Simulation summary

| Crystal | Symmetry | Functional | Average Au-site bond length (12 nearest neighbors) [Å] |
|---|---|---|---|
| Ag4AuIn3 | P2/m, #10 | PBEsol | 2.942 |
| Fe3Au8 | C2/m | r2SCAN | 2.852 |
| Au5Ni4 | C2/m, #12 | PBEsol | 2.722 |
| AlAu7 | P2/m, #10 | r2SCAN | 2.902 |